With r²SCAN+rVV10, we obtain for the ligand transfer F* + HI → I* + HF, which hands I to a top Al atom (originally bonded to 5 F) on α-AlF3(11-20) (in-plane supercell area: 1.39 nm2) (remark: this method missed its lab check on barriers; a more strongly bound state lies off this path) an overall barrier (largest rise from any state to a later one, desorption included) of 1.09 eV.